Simulation summary

Sr2HgNpO6 (C2/m) was studied in r2SCAN, where its sizes of spin moments (with spin-orbit coupling, Np) equals 0.93 μB.